Calculated properties

| Formula | Symmetry | Theory | Formation energy [eV/atom] |
|---|---|---|---|
| BaTi2Te4 | C2/m | DFT (r2SCAN) | -1.15 |